{"formula": "Sc3NiZn2", "sg": "C2/m, no. 12", "case": "Pt incorporated on the Ni sublattice (Pt_Ni), 1 of 4 replaced", "xc": "PBEsol", "substitution energy E_sub [eV]": -1.63}